Computed values

When YIn₄Cl₇ in C2/m, no. 12 is calculated with r²SCAN+rVV10, the heat of formation is -1.5 eV/atom.
When a random alloy of Y3ScIr7Ge6 in Im-3m is calculated with r²SCAN, the heat of formation is -0.9 eV/atom.
When a random substitutional alloy of In₀.₈₈₉Ga₀.₁₁₁As in F4̄3m, no. 216 is calculated with r²SCAN+rVV10, the heat of formation is -0.4 eV/atom.
We ran r²SCAN+U on a random alloy of LuNi0.5Cr0.5O3 in Pnma and found that its heat of formation is -2.8 eV/atom.
When NbNiGe in Pnma, no. 62 is calculated with r²SCAN, the heat of formation is -0.5 eV/atom.
We ran r²SCAN on spinel Cu₂GeO₄ and found that its heat of formation is -1.2 eV/atom.
We ran r²SCAN+rVV10 on BiCrS₃ in P2₁/m, no. 11 and found that its heat of formation is -0.7 eV/atom.
We ran r²SCAN+U on chromium(II,III) fluoride in C2/c, no. 15 and found that its heat of formation is -2.9 eV/atom.
We ran r²SCAN+rVV10 on AgCu2Se2 in P-3m1 and found that its heat of formation is -0.1 eV/atom.
We ran r²SCAN+rVV10 on Ca₂LaIr in Amm2, no. 38 and found that its heat of formation is -0.3 eV/atom.
When a random substitutional alloy of Ta₂.₂₅Nb₀.₇₅B₂ in P4/mbm, no. 127 is calculated with r²SCAN, the heat of formation is -0.7 eV/atom.
When AgMg₃Cl₈ in C2/m, no. 12 is calculated with r²SCAN+rVV10, the heat of formation is -1.8 eV/atom.